DFT results

[HSE06] La2Mn2O4P2Th (I4/mmm): magnetic moment per atom = 0.0 μB per atom